DFT results

## Hf4InN [P2/m], point defect Sn_{Hf} (site 3 of 5), 12.5% Sn doping
vdW-DF-cx results
remark: doubtful: the average over energy may be far from the value at the Fermi level itself, and can even change the other way
density of states within about 0.4 eV of the Fermi level: 0.558 states/eV per atom

## niobium gallium carbide MAX phase [P63/mmc], point defect Au_{Nb}, 25% Au doping
HSE12s results
density of states within about 0.4 eV of the Fermi level: 0.359 states/eV per atom

## ZrTa2N4 [Cmcm], neutral N vacancy (next to 2 Ta and 2 Zr), 42-atom cell
rev-vdW-DF2 results
density of states within about 0.4 eV of the Fermi level: 0.356 states/eV per atom

## CaCu2O3 [Pmmn], point defect Ge_{O} (3-fold site), sublattice concentration 1/24
HSE03 results
density of states within about 0.4 eV of the Fermi level: 0.079 states/eV per atom

## K3ScTa2O9 [P-3m1]
optB88-vdW results
density of states within about 0.4 eV of the Fermi level: 0.540 states/eV per atom

## Sr2MgAu4Ge3 [P-4m2]
HISS results
density of states within about 0.4 eV of the Fermi level: 0.311 states/eV per atom

## ZrRhPdAu [Pmmm], point defect Ag_{Pd}, sublattice concentration 1/8
HSE06 results
density of states within about 0.4 eV of the Fermi level: 0.378 states/eV per atom

## HfTi2N3 [P-1], neutral Hf-on-Ti antisite (site 2 of 2), 24-atom cell
PBEsol results
density of states within about 0.4 eV of the Fermi level: 0.394 states/eV per atom

## Ga8As3Sb5 [P1], Sn substituting for Sb (site 5 of 5), 1 in 10
r²SCAN+SOC results
density of states within about 0.4 eV of the Fermi level: 0.115 states/eV per atom

## Pt5Al3 [Pbam], point defect As_{Al} (next to 2 Al and 10 Pt), sublattice concentration 1/12
AM05 results
density of states within about 0.4 eV of the Fermi level: 0.332 states/eV per atom

## MgY3N [Pm-3m], point defect Vac_{Y} (q = 0), supercell size: 40 atoms
AM05 results
density of states within about 0.4 eV of the Fermi level: 0.890 states/eV per atom

## H-phase Ti2AlC
HSE06 results
density of states within about 0.4 eV of the Fermi level: 0.270 states/eV per atom